First-principles data

formula & case & theory & remark & result \\
\hline
Si(110) surface with each topmost Si atom bonded to one H atom & etch step (*Si)(*SiH)2Si(CH3) + H2O(g) → (*Si)(*SiH)Si(CH3)(OH) + *SiH2 (H2O breaking the Si-Si chain bond), simulation box with 1.25 nm² in-plane area & transition-state theory on r2SCAN+rVV10 & this method missed its lab check on barriers & log10 of the rate of crossing the barrier in s⁻¹ (from the gas at 1 Torr, per free site, 25 °C) -35.7; log10 of the rate of crossing the barrier in s⁻¹ (from the gas at 1 Torr, per free site, 250 °C) -19.6; log10 of the rate of crossing the barrier in s⁻¹ (from the gas at 1 Torr, per free site, 600 °C) -10.8; log10 of the rate constant of crossing the barrier in s⁻¹ (from the adsorbed state, 25 °C) -29.9; log10 of the rate constant of crossing the barrier in s⁻¹ (from the adsorbed state, 250 °C) -13.0 \\
fluorinated α-Al2O3(0001), with 10.2 F per nm² & ligand transfer F* + SiCl3(CH3) → Cl* + SiFCl2(CH3), which hands Cl to a top Al atom (originally bonded to 2 O and 2 F), 1.37 nm² cell & transition-state theory on rev-vdW-DF2//r2SCAN+rVV10 & r2SCAN+rVV10 missed its lab check on barriers; the barrier may be largely the molecule's release from another site; the starting site has a lower form & log10 of the rate of crossing the barrier in s⁻¹ (from the gas at 1 Torr, per free site, 150 °C) -2.0; log10 of the rate of crossing the barrier in s⁻¹ (from the gas at 1 Torr, per free site, 250 °C) -1.5; log10 of the rate of crossing the barrier in s⁻¹ (from the gas at 1 Torr, per free site, 350 °C) -1.2; log10 of the rate constant of crossing the barrier in s⁻¹ (from the adsorbed state, 150 °C) 6.0; log10 of the rate constant of crossing the barrier in s⁻¹ (from the adsorbed state, 250 °C) 7.2; log10 of the rate constant of crossing the barrier in s⁻¹ (from the adsorbed state, 350 °C) 8.0 \\
Ge(110) surface with each topmost Ge atom bonded to one H atom & etch step (*Ge)(*GeH)2Ge• + SF4(g) → (*Ge)(*GeH)2GeF + SF3(g) (the dangling bond taking F from SF4), simulation box with 1.36 nm² in-plane area & transition-state theory on HSE06-D3(BJ)//r2SCAN+rVV10 with a ωB97M-V cluster correction & r2SCAN+rVV10 missed its lab check on barriers; semilocal DFT tends to lower or remove radicals' barriers & log10 of the rate of crossing the barrier in s⁻¹ (from the gas at 1 Torr, per free site, 25 °C) -5.0; log10 of the rate of crossing the barrier in s⁻¹ (from the gas at 1 Torr, per free site, 250 °C) -2.1; log10 of the rate of crossing the barrier in s⁻¹ (from the gas at 1 Torr, per free site, 600 °C) -0.3; log10 of the rate constant of crossing the barrier in s⁻¹ (from the adsorbed state, 25 °C) 4.4; log10 of the rate constant of crossing the barrier in s⁻¹ (from the adsorbed state, 250 °C) 8.0 \\
hydroxylated (101) face of α-cristobalite (SiO$_{2}$) bearing 4.9 Q³ silanols per nm² & etch step (*NH)SiF2(CH3) + HF(g) → *NH2 + SiF3(CH3)(g) (HF breaking the last Si-N back bond), simulation box with 1.63 nm² in-plane area & transition-state theory on HSE06-D3(BJ)//r2SCAN+rVV10 & r2SCAN+rVV10 missed its lab check on barriers & log10 of the rate of crossing the barrier in s⁻¹ (from the gas at 1 Torr, per free site, 25 °C) -0.7; log10 of the rate of crossing the barrier in s⁻¹ (from the gas at 1 Torr, per free site, 250 °C) 0.4; log10 of the rate of crossing the barrier in s⁻¹ (from the gas at 1 Torr, per free site, 600 °C) 1.0; log10 of the rate constant of crossing the barrier in s⁻¹ (from the adsorbed state, 25 °C) 1.9; log10 of the rate constant of crossing the barrier in s⁻¹ (from the adsorbed state, 250 °C) 6.2; log10 of the rate constant of crossing the barrier in s⁻¹ (from the adsorbed state, 600 °C) 8.5 \\
amorphous Si$_{3}$N$_{4}$ surface with 4.3 F/nm² and 4.3 NH/nm² & etch step (*N)2SiF2 + ClF3(g) → (*N)SiF3 + *N(ClF2) (ClF3 breaking the Si-N back bond; once the site has reacted with 1 HF), central Si with r(Si–F) = 1.58, 1.58 Å and r(Si–N) = 1.72, 1.74 Å before reaction, scissile bond 1.72 Å, A$_{cell}$ = 1.16 nm² & transition-state theory on r2SCAN+rVV10 & this method missed its lab check on barriers; a lower path may exist; its edge-sharing tetrahedra may be unusually reactive; one patch of a glass that a learned potential made; one site of one small amorphous model; the surface is metastable, as it has a lower form & log10 of the rate of crossing the barrier in s⁻¹ (from the gas at 1 Torr, per free site, 25 °C) -1.9; log10 of the rate of crossing the barrier in s⁻¹ (from the gas at 1 Torr, per free site, 250 °C) 0.0; log10 of the rate of crossing the barrier in s⁻¹ (from the gas at 1 Torr, per free site, 600 °C) 1.2; log10 of the rate constant of crossing the barrier in s⁻¹ (from the adsorbed state, 25 °C) -0.7; log10 of the rate constant of crossing the barrier in s⁻¹ (from the adsorbed state, 250 °C) 5.5; log10 of the rate constant of crossing the barrier in s⁻¹ (from the adsorbed state, 600 °C) 8.8 \\
otherwise clean InN(10-10) surface & reaction In(CH3)3(g) + NH2* → NH(In(CH3)2)* + CH4(g) (exchange with a surface group; the two bonds swap partners) at a surface In atom, neighbouring N capped by H, 1.61 nm² simulation cell & transition-state theory on r2SCAN+rVV10 & not checked against measurements; other bonds change too; the surface rearranged as it relaxed & log10 of the rate of crossing the barrier in s⁻¹ (from the gas at 1 Torr, per free site, 550 °C) 4.1; log10 of the rate of crossing the barrier in s⁻¹ (from the gas at 1 Torr, per free site, 700 °C) 3.5 \\
bare GaAs(001)-c(4×4) (β structure) & reaction Sb(CH3)3(g) → Sb(CH3)2* + CH3* (dissociative adsorption) at the two atoms of one dimer (bare As and bare As), middle dimer of the dimer group, 1.28 nm² slab cell & transition-state theory on r2SCAN+rVV10 & this method missed its lab check on barriers; one fragment hasn't reached its own site & log10 of the rate of crossing the barrier in s⁻¹ (from the gas at 1 Torr, per free site, 400 °C) -11.4; log10 of the rate of crossing the barrier in s⁻¹ (from the gas at 1 Torr, per free site, 550 °C) -8.8; log10 of the rate of crossing the barrier in s⁻¹ (from the gas at 1 Torr, per free site, 700 °C) -7.0; log10 of the rate constant of crossing the barrier in s⁻¹ (from the adsorbed state, 400 °C) -3.1; log10 of the rate constant of crossing the barrier in s⁻¹ (from the adsorbed state, 550 °C) 0.0; log10 of the rate constant of crossing the barrier in s⁻¹ (from the adsorbed state, 700 °C) 2.2 \\
CaF$_{2}$(111) facet & ligand transfer F* + TiCl4 → Cl* + TiFCl3, which hands Cl to a top Ca atom (originally bonded to 7 F), periodic surface cell, 1.52 nm² in area & transition-state theory on r2SCAN+rVV10 & this method missed its lab check on barriers; a higher saddle may lie on the way; the products lie above the transition state & log10 of the rate of crossing the barrier in s⁻¹ (from the gas at 1 Torr, per free site, 250 °C) 4.3; log10 of the rate of crossing the barrier in s⁻¹ (from the gas at 1 Torr, per free site, 350 °C) 3.6; log10 of the rate constant of crossing the barrier in s⁻¹ (from the adsorbed state, 150 °C) 4.5; log10 of the rate constant of crossing the barrier in s⁻¹ (from the adsorbed state, 250 °C) 5.9; log10 of the rate constant of crossing the barrier in s⁻¹ (from the adsorbed state, 350 °C) 6.8 \\